Crystal  Symmetry  System  Functional  Result
Hf4CuZn  P4/mmm  -  MACE-MPA-0 (machine-learned potential)  energy of formation -0.2 eV per atom
B5PAs3Sb(11-20) slab  R3m, No. 160  6.8 Å slab  GGA-PBEsol  calculated band gap 0.3 eV